First-principles data

* CoMn [No. 51]: MEAM (force field) lowest zone-centre optic mode frequency (negative when imaginary) 127.1 cm-1